{"formula": "FeNd2NaO6", "sg": "P2_1/c", "xc": "r2SCAN+U", "density [g/cm³]": 6.31, "energy above competing phases [meV/atom]": 13}
{"formula": "ZrCuKTeSe2", "sg": "Pnma", "xc": "r²SCAN", "remark": "another defect is cheaper", "energy of the cheapest swap of two unlike atoms [eV]": 1.83}
{"formula": "La2OS", "sg": "R-3m", "case": "(10-17) surface", "xc": "r²SCAN", "work function [eV]": 2.04}
{"formula": "Nb3Hg", "sg": "P4/nmm", "xc": "r²SCAN", "bulk modulus [GPa]": 137}
{"formula": "Hf12HgTl2Pb4B6Bi3", "sg": "P-6m2", "xc": "r2SCAN+rVV10", "density [g/cm³]": 12.32, "energy above competing phases [meV/atom]": 12, "cohesive energy [eV/atom]": 5.63, "states at Fermi level [per eV per atom]": 0.33}
{"formula": "Ir3Ba2O10", "sg": "C2/m", "case": "neutral vacant oxygen site (VO), O-rich conditions", "xc": "r²SCAN", "defect formation energy [eV]": 1.81}
{"formula": "Li3In3Rh4F24", "sg": "R-3", "xc": "PBEsol, with faces that a learned potential relaxed and DFT didn't", "formation energy of a 5 nm particle, from slabs that a learned potential relaxed and DFT didn't [eV per atom]": -2.022}
{"formula": "MoTi3N5", "sg": "Cm", "xc": "r²SCAN", "bulk modulus [GPa]": 252}
{"formula": "Li2Ca2SiTe", "sg": "Pmc21", "xc": "r2SCAN+rVV10", "bulk modulus [GPa]": 36}
{"formula": "WTaSi4(11-23) surface", "sg": "P6_422", "xc": "r²SCAN", "surface energy [J/m²]": 2.17}
{"formula": "ScC8", "sg": "P6/mmm", "xc": "r²SCAN", "net moment [μB per atom]": 0.00}
{"formula": "AlVFe2", "sg": "R3m", "case": "neutral vacant iron site (Va_{Fe})", "xc": "r²SCAN", "change of the net moment by a vacancy [μB]": 0.00}
{"formula": "YKCs2H6", "sg": "Fm-3m", "xc": "r²SCAN", "net moment [μB per atom]": 0.00}
{"formula": "Al7BeAg8O16", "sg": "R-3m", "xc": "r²SCAN", "energy of formation [eV per atom]": -2.05}
{"formula": "La3Zn3As3N2", "sg": "Pmmn", "case": "(012) surface", "xc": "learned potential, on a structure that it relaxed and DFT didn't", "adsorption energy of C by a learned potential, on a structure that it relaxed and DFT didn't [eV]": 1.60}
{"formula": "Al2InRh3", "sg": "P4/mmm", "xc": "r²SCAN", "volume [Å³ per atom]": 14.3}
{"formula": "TaTl3S4", "sg": "I-43m", "xc": "HSE06", "calculated least direct gap [eV]": 3.37, "lab value": "band gap = 2.6 eV"}
{"formula": "InSiO2(AsO4)", "sg": "C2", "xc": "HSE06", "net moment [μB per atom]": 0.00}
{"formula": "KNbO2", "sg": "P63/mmc", "xc": "HSE06 with spin-orbit coupling", "excess of the least direct gap over the band gap by HSE06 with spin-orbit coupling [eV]": 0.37, "narrowing of HSE06's band gap by spin-orbit coupling [eV]": 0.00}
{"formula": "B4As2O9", "sg": "P3", "xc": "r2SCAN+rVV10", "hole self-trapping energy [eV]": 0.70, "depth of the self-trapped hole's level [eV]": 1.98}
{"formula": "HfMgCa3Si3O12", "sg": "Ia-3", "xc": "HSE06", "calculated band gap [eV]": 5.95}
{"formula": "ordered MgSe0.5S0.5", "sg": "P-6m2", "xc": "HSE06", "calculated least direct gap [eV]": 3.71, "calculated band gap with spin-orbit coupling [eV]": 3.47}
{"formula": "EuAl4", "sg": "I4/mmm", "case": "(112) surface", "xc": "r²SCAN", "adsorption energy of whole N2 in r2SCAN [eV]": -0.30}
{"formula": "WAs2S2", "sg": "Pc", "xc": "an optimally tuned hybrid with spin-orbit coupling", "calculated band gap [eV]": 1.24}